Computed values

- ScCo4Ag in F-43m: r2SCAN meta-GGA net moment 1.02 μB per atom
- La5SrN6 in C2/m: r2SCAN meta-GGA colour CIELAB (L*) 53, colour CIELAB (a*) 0.00, colour CIELAB (b*) 1, colour CIELAB (C*) 1